{"formula": "α-lead orthovanadate", "sg": "C2, No. 5", "xc": "r2SCAN", "net moment [μB per atom]": 0.00}
{"formula": "beta-germanium diselenide", "case": "orbitals: Ge Se", "xc": "r2SCAN+rVV10", "exfoliation energy [meV/Å²]": 12.3, "share of Ge s at the top of a free layer's filled states [%]": 0.00, "share of Ge p at the top of a free layer's filled states [%]": 0.00, "share of Se s at the top of a free layer's filled states [%]": 0.00, "share of Se p at the top of a free layer's filled states [%]": 98, "share of Ge s at the bottom of a free layer's empty states [%]": 29}
{"formula": "As4Te3S3", "sg": "Cm, No. 8", "xc": "r2SCAN+rVV10", "volume [Å³ per atom]": 25.6}
{"formula": "ZnMgO2", "sg": "Pmc2_1, No. 26", "xc": "r2SCAN+rVV10", "density [g/cm³]": 4.31, "energy above competing phases [meV/atom]": 63, "cohesive energy [eV/atom]": 4.58}
{"formula": "(111) AuY2Ge surface", "sg": "Amm2, No. 38", "xc": "the study of adsorption in HSE06 (starting from r2SCAN's structures)", "adsorption energy of O by HSE06 [eV]": -1.594}
{"formula": "Sn2Ca5As6", "sg": "Pbam, No. 55", "xc": "r2SCAN", "density [g/cm³]": 4.39, "energy above competing phases [meV/atom]": -13, "cohesive energy [eV/atom]": 3.66}
{"formula": "Al6Ge5", "sg": "R-3c", "xc": "r2SCANh", "calculated band gap [eV]": 1.01}
{"formula": "CoPrC2", "sg": "Cc, No. 9", "case": "neutral point defect V_C", "xc": "r2SCAN", "remark": "4f moments left out", "change of the net moment by a vacancy [μB]": 0.58}